Simulation summary

[r²SCAN+rVV10 on r²SCAN geometries] molybdenum (Mo) in No. 229, decohesion at a (100) layer of magnesium atoms substituting for molybdenum, Mg areal density 2.52 nm⁻², i.e. 1 per 4 in-plane primitive cells, uncharged cell, interlayer spacing 1.58 Å at the cut (remark: the same calculation in r2SCAN missed its lab check; r2SCAN probably overstates the clean faces' magnetism): relaxed ΔW_sep per Mg atom (bulk-to-surface E_seg, negative if embrittling) = -2.42 eV, relative change in relaxed cleavage energy compared with the pristine crystal = -13.0 %
[PBEsol ΔSCF on r²SCAN+rVV10 geometries] bare (0001)-oriented ruthenium surface, C atom (in C7H9; bonded to H and 2 C, and to Ru of the surface; one of 4 alike) of the adsorbed product of the step Ru(EtCp)2 → Ru(EtCp)* + EtCp*, adsorbate coverage of 0.99 per nm² (remark: its lab check passed, but had no case like this; the product may have lower forms): binding energy of the C 1s photoemission line (zero at the Fermi level, calibrated using one measured line) = 284.12 eV
[HSE06 ΔSCF on r²SCAN geometries] amorphous ternary oxide containing indium and zinc in a mole ratio of 5 to 1, In atom (neighbours O at 2.10, 2.12, 2.16, 2.17, 2.18 and 2.37 Å; nearest metal Zn at 3.14 Å), pristine, quenched model 6 (remark: not checked against measurements; a learned potential made the glass): In 3d XPS binding energy shift vs. the mean over In atoms in the defect-free film = -0.39 eV
[r²SCAN+rVV10] yttrium and phosphorus co-doped tetragonal-phase HfO2 (P42/nmc), at 3.12% and 3.12% of cation sites, respectively, cell and ions relaxed to zero stress, single Hf30YPO64 SQS cell (remark: not checked against measurements; the tetragonal cell is distorted, and is tetragonal only on average): theoretical Eg (counting any defect levels) = 5.06 eV
[B3LYP-D4/C-PCM] first transition state in the aqueous cleavage of the Si-N bond of Si(NHSiH3)F2-NHSiH3 (a cluster model of silicon nitride) by two HF, 3 further explicit waters, etchant at 1 mol/L, its parts already together, associative path; at this point: Si-F forms and H transfer: distance between the central Si and the leaving N = 1.697 Å, magnitude of the imaginary wavenumber = 100 cm⁻¹, incipient Si–F bond length = 2.442 Å, attack angle relative to the bond to the leaving group = 79 deg
[r²SCAN ΔSCF on HSE06 geometries] amorphous HfO2 on amorphous In3GaZn2O8, O atom (bonded to 3 Ga at 1.87 to 2.00 Å and 1 Zn at 2.29 Å; 2.5 Å from the defect's centre; 4.9 Å into the amorphous In3GaZn2O8 from the interface) at an O vacancy with added F (charge +1; 2.8 Å into the amorphous In3GaZn2O8 from the interface) in a stack (remark: atoms' shifts narrowly missed their lab check; one small model of the interface): XPS binding-energy shift of O 1s from the same atom's defect-free value = 0.70 eV
[HSE06] near-interface O vacancy with 2 N substituted for 2 O beside it, for amorphous SiO2 on amorphous InGaZnO4, 0.3 Å into the a-SiO2 from interface 1 (remark: one site in one model; involves a charge at which two N have bonded as N2 or its anion; the defect moves or rebonds away from this site; includes a wider rearrangement of the stack; an unsure charge correction; this method missed its lab check): ε(+6/+4) − E_VBM, a-InGaZnO4 = 0.89 eV, ε(+4/0) − E_VBM, a-InGaZnO4 = 2.10 eV
[rev-vdW-DF2 with spin-orbit coupling] bilayer of α-In2Se3-type Al2Se3 (fourfold side up) on α-In2Se3-type Al2Se3 (fourfold side down) in AbBcA CaBbC stacking, stacking notation starts at the bottom, capitals mark anions (remark: not checked against measurements): theoretical Eg = 1.49 eV
[HISS] C_Si near the nitrided SiO2/4H-SiC(11-20) interface, 0.9 Å into the 4H-SiC from interface 1, at a site bonded to 1 C + 2 N + 1 O (remark: one site in one model; the same calculation in HSE06 missed its lab check): thermodynamic transition level ε(+1/0) relative to the 4H-SiC valence band maximum = 0.33 eV, thermodynamic transition level ε(0/-1) relative to the 4H-SiC valence band maximum = 3.66 eV
[HSE06 on r²SCAN geometries] amorphous ternary oxide containing indium and zinc in a mole ratio of 1 to 5, O atom (bonded to 3 In and 1 Zn; 2.78 Å from the defect) at an O vacancy holding one H (charge +1; as H on metal; the missing O was bonded to 2 In and 2 Zn; nearest metals Zn at 2.0 Å, In at 2.2 Å, Zn at 2.3 Å, In at 2.4 Å and In at 2.8 Å) (remark: such values missed their lab check; a learned potential made the glass): ¹⁷O NMR quadrupolar coupling parameter C_Q = -2.26 MHz
[rev-vdW-DF2] CH2CHCH adsorbed on the (10-11) facet of Ni2Al3 with Al as the terminating layer: shortest adsorbate-to-substrate C–Al bond distance = 2.05 Å, d(C–H) in the adsorbate = 1.10 Å, longest C-C bond length in the adsorbate = 1.47 Å
[r²SCAN ΔSCF] beta-gallium sesquioxide, germanium-calcium pair (GeGa–CaGa), charge 0, on the Ga site with 6 O at 1.94 to 2.07 Å and the Ga site with 4 O at 1.84 to 1.87 Å, atom: Ge with 4 O at 1.73 to 1.78 Å, part of the defect (remark: such values missed their lab check): Ge 2p core-level shift with respect to Ge_Ga in the +1 charge state = -0.42 eV, initial-state component of the Ge 2p XPS chemical shift, referenced to germanium substituting for gallium in the +1 charge state = -0.44 eV, final-state contribution to the Ge 2p core-level shift relative to Ge on the Ga site in charge state +1 = 0.02 eV
[ωB97M-V/SMD//B3LYP-D4] first transition state in the aqueous cleavage of the Ge-Ge bond of GeH2(GeH3)-GeH3 (a cluster model of germanium) by water, 2 further explicit waters, in pure water, direct path with no adduct; at this point: Ge-O forms, Ge-Ge breaks and H transfer: IAO partial charge of the central Ge = 0.69 e, q_IAO(leaving Ge) = -0.44 e, Wiberg bond order (WBO) of the forming germanium–oxygen bond = 0.61
[optB88-vdW//rev-vdW-DF2] AlH(CH3)2* on Al-terminated Al3Ta(110) precovered by CH3O* at 8.6 nm⁻², surface cell area 1.4 nm² (remark: the same calculation in rev-vdW-DF2 missed its lab check on clean surfaces; the surface itself rearranges; the layer rearranges into a higher form than its reference, and a lower one may exist; an adsorbed state may be short-lived; the layer has a lower arrangement that the search missed): adsorption energy (negative values indicate binding) = -0.89 eV
[LAK on r²SCAN geometries] amorphous ternary oxide containing indium and zinc in a mole ratio of 2 to 1, In atom (bonded to 5 O; 2.64 Å from the defect) at interstitial H (charge -1; as a hydroxyl; nearest metals Zn at 2.2 Å, In at 2.3 Å, In at 2.4 Å, In at 2.6 Å and Zn at 2.7 Å) (remark: such values missed their lab check, which had only other elements; a learned potential made the glass; it may ionize in a larger cell; metals trap two of the electrons, and in HSE06 such forms are almost never as stable as charge +1; includes a lasting rearrangement of the glass): ¹¹⁵In C_Q = 161 MHz
[rev-vdW-DF2//r²SCAN+rVV10] adsorbate-free c(4×4)β GaAs(001), reaction In(CH3)3(g) → In(CH3)2* + CH3* (dissociative adsorption) at the two atoms of one dimer (bare As and bare As), the block's central dimer, A_cell = 1.28 nm² (remark: r2SCAN+rVV10 missed its lab check on barriers): forward reaction barrier from the adsorbed state = 1.12 eV, transition state energy with respect to the isolated reactants = 0.61 eV, reverse reaction barrier = 1.73 eV, overall reaction barrier, maximum energy rise from any state to a subsequent state = 1.12 eV
[HSE06] bixbyite yttrium sesquioxide, nitrogen-calcium pair (NO–CaY), charge +1, spin 1/2, on the Y site with 6 O at a mean 2.28 Å, about C1 symmetry, nucleus: Y with 6 O at 2.24 to 2.35 Å, 5.01 Å from the atom with the most spin: net unpaired spin inside the atomic Voronoi polyhedron = 0.001 electrons, integrated p spin density inside the atomic PAW sphere = 0.001 electrons, Nd↑ − Nd↓ in the atom's PAW sphere = 0.001 electrons
[r²SCAN+rVV10] (0001)-oriented β-Si3N4 with 6.0 NH2 and 6.0 NH surface species per nm², band of the antisymmetric Si-N stretch of NH bonded to two Si (the lower in wavenumber of 2 such; one mode per cell) at the reacting site after the step N-H* + Si(nPr)Cl3 → N-Si(nPr)Cl2* + HCl, cell area 1.5 nm² (remark: not checked against measurements; the product may have lower forms; less sure, as it couples to atoms that were held): out-of-plane IR intensity per cell = 1.5 km/mol
[ωB97M-V/C-PCM//B3LYP-D4] aqueous-phase hydrolysis of the Sc-N linkage by water in the Sc(OH)2(H2O)-NHSc(OH)2(H2O) cluster representing ScN, hydrolysis in pure water, 3 additional explicit water molecules (remark: this method missed its lab check; includes the metal's uptake of water; the metal may hold too few waters; forms with a further bridge, which can be much lower, were left out): relative Gibbs energy of the post-reaction complex (25 °C, separated reactants as zero) = -147.8 kJ/mol
[ωB97M-V/C-PCM//B3LYP-D4] H3PO4 + GeF2(OH)(OSiH3) = P(O)(OH)2(OGeF2(OH)) + SiH3(OH) (aqueous, forward reaction), undissociated species, c = 1 mol/L, pure H2O as implicit solvent only (remark: checked against only a few measurements): ΔG of reaction (25 °C) = 23.2 kJ/mol
[HSE06 on r²SCAN geometries] amorphous ternary oxide containing gallium and zinc in a mole ratio of 5 to 1, Ga atom (bonded to 4 O at 1.79 to 1.89 Å) (the higher in coupling of 2 such), pristine, quenched model 3 (remark: such values missed their lab check; a learned potential made the glass): C_Q(⁷¹Ga) = -21.3 MHz
[PBEsol] RuAl in Pm-3m, adsorbed atomic F on the (110) surface, unreconstructed, with the step along [1-11], on the vicinal (5 4 -1) surface with terraces 10.9 Å wide, one F per 10.3 Å of step, with F in the terrace's middle, bonded to 1 Al of the terrace and 1 Ru of the terrace: adsorbate height above the unrelaxed terrace (lower of 2 distinct values) = 1.56 Å, height relative to the unrelaxed terrace, upper of its 2 distinct values = 1.57 Å, nearest-neighbor F–Al distance (smaller of 2 distinct values) = 1.78 Å, nearest-neighbor F–Al distance (larger of 2 distinct values) = 1.79 Å
[r²SCAN+rVV10//rev-vdW-DF2] CuCl* → Cu* + Cl* on θ-CuAl2(001) terminated by Al, C2H5-precovered at 6.2 per nm², surface cell area 1.46 nm² (remark: the same calculation in rev-vdW-DF2 missed its lab check on clean surfaces' barriers; the layer has a lower arrangement that the search missed; the surface itself rearranges; any barrier to entering the layer is left out): ETS relative to the gas-phase reactant = -2.47 eV
[PBE0-D3(BJ) on r²SCAN+rVV10 geometries] glassy phosphosilicate network of composition Si32P4O74 with 0.125 P atoms per Si, reaction P-O + HBr → P-Br + H-O of one molecule with one P-O bond, lowest among the bonds of this kind examined (remark: the same calculation in r2SCAN+rVV10 missed its lab check on reaction energies; the glass is a bond-switching model): energy of reaction from the separated gas molecule and glass, negative when energetically favored = -0.15 eV